PF3* on Si-terminated IrSi(011) (b < a < c) at a preadsorbed P coverage of 10.2 nm⁻², slab cell with a surface area of 1.57 nm²; rev-vdW-DF2 (remark: the surface itself rearranges; the layer rearranges into a higher form than its reference, and a lower one may exist); shortest bond from adsorbate P to surface P 2.37 Å; shortest bond from adsorbate P to surface Si 2.40 Å; longest F-P bond length within the adsorbate 1.65 Å